First-principles data

[MACE-MPA-0 (machine-learned potential)] Ca4MnHgO6 (C2/m) (remark: doubtful: the cell and its end members may not have kept one structure): energy of mixing from Ca2HgO3 and Ca2MnO3 in the Immm structure = -0.277 meV/atom